We ran DFT-PBEsol on Li2AgI3 [Cmc21] (remark: doubtful) and found that its hole mass (harmonic mean over directions) is 0.924 m_e.